DFT results

formula, theory, length of the breaking Ti-N bond in the transition state [Å], "transition-state imaginary-mode wavenumber with immobile slab atoms, sign dropped [1/cm]", net adsorbate charge at the transition state from Bader analysis [e], zero-point vibrational energy correction to the forward reaction barrier [eV]
N loss from TiHNCl* to give TiHCl* and N* on N/Ti-terminated TiN(100), rev-vdW-DF2, 3.05, 14, -0.76, -0.03